DFT results

PET-OMAD-S (machine-learned potential) run on Ca2Pd2Cu (Immm), (100) surface, 4.2 Å film finished: surface energy per unit area = 1.1 J/m^2